Calculated properties

cubic VNaRb2F6 [Fm-3m] by r2SCAN+U (remark: the magnetic order is undecided) -> magnetic moment per atom 0.2 μB/atom
monoclinic VMnCa2O6 [P2_1/c] by r2SCAN -> magnetic moment per atom 0.2 μB/atom
hexagonal InPtSc [P-62m] by PBE -> magnetic moment per atom 0.0 μB/atom
hexagonal SnCaN2 [P6_3/mmc] by r2SCAN -> magnetic moment per atom 0.0 μB/atom